Calculated properties

Within r2SCAN, ThP₇ (thorium heptaphosphide) (No. 19) is found to have a formation energy per atom of -0.5 eV/atom.
Ge2 Ir3 Mg2 (No. 166) was studied in r2SCAN, where its G-modulus equals 59.3 GPa, its modulus of elasticity equals 158 GPa, its Poisson ratio equals 0.33, its mass per unit volume equals 11.6 g cm⁻³, its inverse volume compressibility equals 148 GPa and its A^U equals 1.6.